Calculations on La2Ni2GeP in P-6m2 with LAK yield a density of states N(E) averaged over approximately EF ± 0.2 eV of 0.591 states/eV per atom.